According to LDA, GaGe<sub>2</sub>SbTe<sub>5</sub> (#156) has a DOS within ~0.2 eV of E<sub>F</sub> of 0.278 states/eV per atom.

At the GGA-PBE level, TaZrSiGe (#25) (-0.5% equibiaxial strain in (010)) shows a DOS within ~0.2 eV of E<sub>F</sub> of 0.416 states/eV per atom.

According to LDA, InBNP (P-6m2) has a DOS within ~0.2 eV of E<sub>F</sub> of 0.859 states/eV per atom.

According to LDA, Si<sub>2</sub>CGe (#156) (at 8 GPa) has a DOS within ~0.2 eV of E<sub>F</sub> of 0.330 states/eV per atom.

At the GGA-PBE level, TiCu intermetallic (#129) (-3% equibiaxial strain in (001)) shows a DOS within ~0.2 eV of E<sub>F</sub> of 0.609 states/eV per atom, a mean Fermi velocity ⟨v<sub>F</sub>⟩ of 3.960 10⁵ m/s, a ΔE vs. the undeformed cell of 13.14 meV per atom and a mean in-plane normal stress in the tension-positive convention of -4.317 GPa.

According to GGA-PBE, α-Ta2C (P-3m1) (at 15 GPa) has a DOS within ~0.2 eV of E<sub>F</sub> of 0.229 states/eV per atom, a polarization-averaged intraband plasma energy of 3.716 eV, a basal-plane Drude plasma energy ħω_p of 3.591 eV, an unscreened plasma frequency along c of 3.953 eV, a bulk resistivity × MFP, directional mean of 22.02 10⁻¹⁶ Ω m² and a bulk resistivity × MFP, basal plane of 23.55 10⁻¹⁶ Ω m².

According to WC, BiSnSbSe<sub>4</sub> (#160) (under uniaxial strain of -1% in the [0001] direction) has a DOS within ~0.2 eV of E<sub>F</sub> of 0.347 states/eV per atom.

According to GGA-PBE, titanium tungsten molybdenum silicide (Ti<sub>2</sub>WMoSi<sub>4</sub>) (#25) (+3% equibiaxial strain in (001)) has a DOS within ~0.2 eV of E<sub>F</sub> of 0.429 states/eV per atom.